DFT results

r²SCAN run on ZrTa5Ru6 (P2/m) finished: wavelength (dip in reflectance) = 570 nm, reflectance (dip in reflectance) = 52 %